First-principles data

Within DFT (r2SCAN), CaCu$_{4}$Ga (space group No. 65) is found to have an absorption cross section per unit volume of a small sphere in water from 400 to 700 nm of 32 μm²/μm³ and an absorption cross section per unit volume of a small sphere in water from 700 to 1350 nm of 2.4 μm²/μm³.

TaAgZn$_{2}$ (space group No. 123) was studied in DFT (r2SCAN), where its absorption cross section per unit volume of a small sphere in water from 400 to 700 nm equals 17 μm²/μm³ and its absorption cross section per unit volume of a small sphere in water from 700 to 1350 nm equals 5.7 μm²/μm³.

SrMgPtZn$_{2}$ (space group No. 44) was studied in DFT (r2SCAN), where its absorption cross section per unit volume of a small sphere in water from 400 to 700 nm equals 27 μm²/μm³ and its absorption cross section per unit volume of a small sphere in water from 700 to 1350 nm equals 3.7 μm²/μm³.

Within DFT (r2SCAN), YNi$_{2}$Sn (space group No. 51) is found to have an absorption cross section per unit volume of a small sphere in water from 400 to 700 nm of 20 μm²/μm³ and an absorption cross section per unit volume of a small sphere in water from 700 to 1350 nm of 5.3 μm²/μm³.